According to GGA-PBE, zinc-blende aluminum phosphide in F-43m (-0.8% biaxial strain in the (110) plane) has a calculated density of 2.332 g cm⁻³, a nearest-neighbor distance averaged over all atoms of 2.371 Å, a minimum first-shell distance around Al of 2.371 Å, a maximum first-shell Al–neighbour separation r<sub>max</sub> of 2.380 Å and a lattice strain perpendicular to the (110) planes of 0.504 %. In experiments on unstrained AlP (F-43m), the density is 2.42 g/cm³. According to GGA-PBEsol, ordered ScIn<sub>0.5</sub>Ga<sub>0.5</sub>BN<sub>3</sub> in C2 has a calculated density of 4.697 g cm⁻³, a nearest-neighbor distance averaged over all atoms of 1.701 Å, a lattice constant a of 10.49 Å, a length of lattice vector b of 9.711 Å, a c of 5.340 Å and a cell angle beta (conventional cell) of 99.04 deg. At the GGA-PBE level, PdS (palladium sulfide) in P6<sub>3</sub>/mmc shows a calculated density of 6.978 g cm⁻³, a nearest-neighbor distance averaged over all atoms of 2.545 Å, a lattice constant a of 3.636 Å, a c of 5.757 Å and a minimum Pd–neighbor distance d<sub>min</sub> of 2.545 Å. Measurements on PdS (P42/m) find a density of 6.6 g/cm³ (298 K). At the r²SCAN level, Ti2NiSi6 in I4/mmm shows a calculated density of 3.942 g cm⁻³, a nearest-neighbor distance averaged over all atoms of 2.434 Å, a lattice constant a of 3.535 Å, a c of 21.77 Å and an average distance from the Ti site to its 8 nearest neighbors of 2.638 Å. At the GGA-PBEsol level, In<sub>3</sub>As<sub>2</sub>Sb in P3m1 shows a calculated density of 5.619 g cm⁻³, a nearest-neighbor distance averaged over all atoms of 2.665 Å, a lattice constant a of 4.409 Å, a c of 10.81 Å and an average distance from the In site to its 4 nearest neighbors of 2.703 Å. At the r²SCAN level, LiSbSe<sub>2</sub> in Pmmn shows a calculated density of 5.092 g cm⁻³ and a nearest-neighbor distance averaged over all atoms of 2.749 Å. According to GGA-PBEsol, L10 NiPt in P4/mmm (spins alternating (110) planes) has a calculated density of 16.55 g cm⁻³ and a nearest-neighbor distance averaged over all atoms of 2.595 Å. At the GGA-PBEsol level, the indium sodium oxide In<sub>3</sub>Na<sub>5</sub>O<sub>4</sub> in Cm shows a calculated density of 3.504 g cm⁻³, a nearest-neighbor distance averaged over all atoms of 2.110 Å, a lattice constant a of 6.863 Å, a length of lattice vector b of 6.750 Å, a c of 10.71 Å and a cell angle beta (conventional cell) of 91.63 deg. According to GGA-PBE, the zinc carbide Zn<sub>4</sub>C<sub>3</sub> in R-3m has a calculated density of 5.587 g cm⁻³, a nearest-neighbor distance averaged over all atoms of 2.048 Å, a lattice constant a of 3.459 Å, a c of 25.60 Å and an average distance from the Zn site to its first coordination shell of 2.100 Å. According to GGA-PBEsol, PdPtSeTe in Pmm2 has a calculated density of 8.872 g cm⁻³, a nearest-neighbor distance averaged over all atoms of 2.488 Å, a lattice constant a of 3.801 Å, a length of lattice vector b of 3.808 Å, a c of 6.571 Å and an average distance from the Se site to its 4 nearest neighbors of 2.467 Å. According to rev-vdW-DF2, the zirconium molybdenum platinum selenide ZrMoPtSe<sub>6</sub> in R3 has a calculated density of 6.964 g cm⁻³, a nearest-neighbor distance averaged over all atoms of 2.577 Å, a lattice constant a of 6.230 Å, a c of 18.22 Å and an average distance from the Mo site to its 6 nearest neighbors of 2.580 Å. At the GGA-PBEsol level, CdS (cadmium sulfide) in P6<sub>3</sub>mc shows a calculated density of 4.874 g cm⁻³, a nearest-neighbor distance averaged over all atoms of 2.518 Å, a lattice constant a of 4.116 Å, a c of 13.42 Å and an average distance from the Cd site to its 4 nearest neighbors of 2.519 Å. As measured, CdS (hexagonal, P63mc) has a density of 4.8 g/cm³.